Simulation summary

formula  symmetry  case  method  remark  result
InAl3P4  P-43m  Al-site Cu (CuAl), ordered alloy  r²SCAN with HSE06 band edges + a polaron self-interaction correction  such peaks were too low in GaN; this method missed its lab check on levels  emission peak energy for radiative electron capture in charge state -1 0.78 eV
monoclinic HfO2  P21/c  F-S pair (FO–SO), charge 0, spin 1/2, on the O site with 3 Hf at a mean 2.08 Å and the O site with 3 Hf at a mean 2.08 Å, about C1 symmetry, nucleus: Hf with 7 O at 2.05 to 2.27 Å, 3.49 Å from the atom with the most spin  PBEsol on HSE06 geometries  this charge is never the stable one  atomic spin population (Voronoi partitioning) 0.016 electrons
Si3N4  P31c  α-Si3N4-type, (0001)[11-20] shear, other stresses relaxed  r2SCAN meta-GGA  the indices depend on the axes' setting, which may be turned 180° about c from the usual one  relative volume change at 1.4% shear strain 0.0 %; relative volume change at 3.5% shear strain 0.0 %; relative volume change at 7% shear strain -0.1 %; relative volume change at 10.5% shear strain -0.3 %; relative volume change at 14% shear strain -0.5 %; relative volume change at 17.5% shear strain -0.8 %
atomic H adsorbed on Al/Ni-terminated NiAl(110) precovered with 1.2 iPr-dad per nm²  -  1.64 nm² cell, iPr-dad: 1,4-diisopropyl-1,4-diazabutadiene  rev-vdW-DF2  -  d(H_ads–Ni_surf), shortest 1.69 Å
hexagonal GaN  -  Mn-O pair (MnGa–ON), lowest-energy structure taken separately for each charge  HSE06 hybrid DFT  not checked against measurements  lowest eigenvalue of the elastic dipole tensor in charge state 0 (positive for lattice expansion) 4.3 eV; middle principal value of the elastic dipole tensor Pij at q = 0 (positive = expands the crystal) 4.9 eV; largest eigenvalue of the defect force-dipole tensor at charge 0 (positive when the defect expands the lattice) 5.6 eV
AlH2Cl adsorbed on Al/Cu-terminated η2-CuAl(001) (axes b < c < a)  -  -  detailed balance with unit sticking on RPBE//rev-vdW-DF2  the same calculation in rev-vdW-DF2 missed its lab check on binding energies  desorption rate constant at 200 °C, log10(k/s⁻¹) 0.4; desorption rate constant at 300 °C, log10(k/s⁻¹) 3.2; desorption rate constant at 400 °C, log10(k/s⁻¹) 5.2
4H-SiC  P63mc  Be-N pair (BeSi–NC), polytype 4H, defect charge -1, positions: Si (4-fold C coordination, 1.89-1.90 Å) and C (4-fold Si coordination, 1.88-1.90 Å)  r2SCAN meta-GGA  such values missed their lab check  initial-state C 1s BE shift vs. the perfect crystal (avg. of 3 atoms, 2.4 Å from defect center) -1.27 eV; initial-state C 1s BE shift vs. the perfect crystal (avg. of 3 atoms, 3.9 Å from defect center) -0.22 eV
HfZrO4  Pc  F on O's site next to Si on Hf's site, polar orthorhombic phase, Hf and Zr in alternate (001) planes, charge 0, spin 1/2, on the O site with 2 Hf and 1 Zr at a mean 2.11 Å, about C1 symmetry, nucleus: Zr with 7 O at 2.10 to 2.29 Å, 3.3 Å from the atom with the most spin  HSE06 hybrid DFT  this charge is never the stable one  quadrupolar coupling constant of ⁹¹Zr 18.7 MHz; quadrupolar asymmetry parameter ηQ 0.17; atomic spin population (Voronoi partitioning) 0.008 electrons; spin-up minus spin-down s occupation in the atom's PAW sphere 0.002 electrons; Nd↑ − Nd↓ in the atom's PAW sphere 0.006 electrons
atomic Al adsorbed on Al-terminated θ-CuAl2(001) precovered with 8.2 F per nm²  -  cell cross-section 1.83 nm^2  rev-vdW-DF2  the surface itself rearranges; may include a further rebuilding of the surface  work function change upon adsorption, ΔΦ -0.24 eV; ω_max of the adsorbate (harmonic) 357 cm^-1
hydroxylated wurtzite ZnO(0001) with a bridging OH density of 5.6 × 10¹⁴ cm⁻²  -  surface Zn atom (bonded to 3 O, and to O of the adsorbate; 1.4 Å below the adsorbate-free surface's top heavy atom) beside intact adsorbed iPrOH, adsorbate coverage of 0.92 per nm²  PBEsol ΔSCF on r²SCAN+rVV10 geometries  the slab has an unscreened polarization field; the slab's own field lowers the top's lines by roughly 0.2 eV against the substrate's; its calibration, in a metal, may not carry over; at best metastable, as a reacted form is lower; a bond of the surface opens  binding energy Eb of the zinc 2p3/2 level with respect to the vacuum level of the surface without adsorbates (calibrated to one measured line) 1024.19 eV
CHCHCHCHCHC on Pt(111)  -  -  rev-vdW-DF2  -  d(C_ads–Pt_surf), shortest 1.98 Å; longest intra-adsorbate C-C bond length 1.50 Å
aqueous conversion of [Pb(C2H4NO2)(OH)(H2O)] (distorted seesaw, singlet, ligand bound by 1 amine N and 1 carboxyl O) to [Pb(C2H4NO2)(OH)] (trigonal pyramidal, singlet, ligand bound by 1 amine N and 1 carboxyl O)  -  balanced by liquid water; ligand, in any protonation state: glycinate  ωB97M-V/SMD//B3LYP-D4 with no outer waters  not checked against measurements  standard Gibbs free energy change at 25 °C -4.3 kJ/mol